compound  space group  system  method  result
cubic PtAl$_{2}$  Fm-3m  Fe diffusion by exchange with a vacancy, replacing aluminum, with an aluminum-site vacancy as its partner  DFT-r2SCAN  Bader charge of Fe (in the lowest state) 0.67 e; magnetic moment of Fe (in the lowest state) 3.17 μB; relaxation volume (in the lowest state) -6.5 Å³; shortest Fe-Pt distance (in the lowest state) 2.53 Å; shortest Fe-Al distance (in the lowest state) 2.94 Å
Ti2CN  I41/amd  Fe migration by the interstitial mechanism, an ordered alloy  DFT-r2SCAN  Bader charge of Fe (at the transition state) 0.29 e; magnetic moment of Fe (at the transition state) 0 μB; relaxation volume (at the transition state) 15.9 Å³; shortest Fe-N distance (at the transition state) 1.80 Å; shortest Fe-C distance (at the transition state) 1.81 Å; shortest Fe-Ti distance (at the transition state) 1.85 Å
TaN  P-6m2  Fe migration by the vacancy mechanism, on Ta's site, paired with a vacancy of Ta  DFT-r2SCAN  Bader charge of Fe (at the transition state) 0.74 e; magnetic moment of Fe (at the transition state) 2.73 μB; relaxation volume (at the transition state) -3.8 Å³; shortest Fe-N distance (at the transition state) 2.24 Å; shortest Fe-Ta distance (at the transition state) 2.82 Å